DFT results

We ran r2SCAN meta-GGA on TiMoGe4 (space group C2/m) and found that its mean distance from the Ti site to its 10 nearest neighbours is 2.753 Å.